First-principles data

We ran rev-vdW-DF2 on YAgPb in P63/mmc and found that its volume is 24.4 Å³ per atom.

We ran GGA-PBEsol on orthorhombic HfZrTi<sub>2</sub>Nb<sub>4</sub>Ge<sub>4</sub> in Amm2, no. 38 and found that its volume is 17.3 Å³ per atom.